{"formula": "BaCaNi3", "sg": "P3m1", "xc": "r2SCAN+rVV10", "electrons per atom (filled shells, Ba 5p)": 6.0, "band centre from the Fermi level (filled shells, Ba 5p) [eV]": -14.09, "electrons per atom (filled shells, Ni 3d)": 9.0, "band centre from the Fermi level (filled shells, Ni 3d) [eV]": -1.81}
{"formula": "Ba2YCo2F11", "sg": "P3_2", "xc": "r2SCAN+U", "electrons per atom (filled shells, F 2p)": 5.7, "band centre from the valence band top (filled shells, F 2p) [eV]": -3.51}
{"formula": "LaRu2Ga2", "sg": "I4/mmm", "xc": "r2SCAN", "electrons per atom (filled shells, La 5d)": 1.9, "band centre from the Fermi level (filled shells, La 5d) [eV]": -2.35, "electrons per atom (filled shells, La 4f)": 0.2, "band centre from the Fermi level (filled shells, La 4f) [eV]": -1.38, "electrons per atom (filled shells, Ru 4d)": 7.5, "band centre from the Fermi level (filled shells, Ru 4d) [eV]": -1.58}
{"formula": "V4GaC2S", "sg": "P-6m2", "xc": "r2SCAN", "electrons per atom (filled shells, C 2p)": 3.3, "band centre from the Fermi level (filled shells, C 2p) [eV]": -4.73, "electrons per atom (filled shells, S 3p)": 4.5, "band centre from the Fermi level (filled shells, S 3p) [eV]": -5.98}
{"formula": "Ni20Zn3P6", "sg": "Fm-3m", "xc": "r2SCAN", "electrons per atom (filled shells, Ni 3d)": 8.9, "band centre from the Fermi level (filled shells, Ni 3d) [eV]": -2.24, "electrons per atom (filled shells, Zn 3d)": 10, "band centre from the Fermi level (filled shells, Zn 3d) [eV]": -7.30, "electrons per atom (filled shells, P 3p)": 3.8, "band centre from the Fermi level (filled shells, P 3p) [eV]": -6.26}
{"formula": "C16H6Cl2N4", "sg": "P21/c", "xc": "r2SCAN+rVV10", "electrons per atom (filled shells, Cl 3p)": 5.0, "band centre from the valence band top (filled shells, Cl 3p) [eV]": -3.16}
{"formula": "AgPdGaF6", "sg": "P4_2nm", "xc": "r2SCAN", "electrons per atom (filled shells, Ag 4d)": 9.9, "band centre from the valence band top (filled shells, Ag 4d) [eV]": -0.79, "electrons per atom (filled shells, Pd 4d)": 8.3, "band centre from the valence band top (filled shells, Pd 4d) [eV]": -2.49, "electrons per atom (filled shells, Ga 4s)": 0.4, "band centre from the valence band top (filled shells, Ga 4s) [eV]": -7.91}
{"formula": "Tl3ReClF6", "sg": "P4/mbm", "xc": "r2SCAN", "electrons per atom (filled shells, Tl 6s)": 1.9, "band centre from the valence band top (filled shells, Tl 6s) [eV]": -4.00, "electrons per atom (filled shells, Tl 6p)": 0.4, "band centre from the valence band top (filled shells, Tl 6p) [eV]": -4.41, "electrons per atom (filled shells, Re 5d)": 4.4, "band centre from the valence band top (filled shells, Re 5d) [eV]": -3.43}
{"formula": "Y2IrAuGa4", "sg": "Amm2", "xc": "r2SCAN", "electrons per atom (filled shells, Ga 4s)": 1.1, "band centre from the Fermi level (filled shells, Ga 4s) [eV]": -6.81, "electrons per atom (filled shells, Ga 4p)": 2.3, "band centre from the Fermi level (filled shells, Ga 4p) [eV]": -3.19}
{"formula": "SrAu6InSb2", "sg": "Cmcm", "xc": "r2SCAN", "electrons per atom (filled shells, Au 5d)": 9.7, "band centre from the Fermi level (filled shells, Au 5d) [eV]": -4.77, "electrons per atom (filled shells, In 5s)": 1.4, "band centre from the Fermi level (filled shells, In 5s) [eV]": -6.13, "electrons per atom (filled shells, In 5p)": 2.4, "band centre from the Fermi level (filled shells, In 5p) [eV]": -3.80}
{"formula": "KNa2H3", "sg": "P-3m1", "xc": "r2SCAN", "electrons per atom (filled shells, K 3p)": 6.0, "band centre from the valence band top (filled shells, K 3p) [eV]": -13.05, "electrons per atom (filled shells, H 1s)": 1.6, "band centre from the valence band top (filled shells, H 1s) [eV]": -0.60}
{"formula": "FrSc5Te8", "sg": "C2/m", "xc": "r2SCAN+rVV10", "electrons per atom (filled shells, Sc 3d)": 1.7, "band centre from the valence band top (filled shells, Sc 3d) [eV]": -2.34, "electrons per atom (filled shells, Te 5s)": 1.8, "band centre from the valence band top (filled shells, Te 5s) [eV]": -10.83, "electrons per atom (filled shells, Te 5p)": 4.7, "band centre from the valence band top (filled shells, Te 5p) [eV]": -2.39}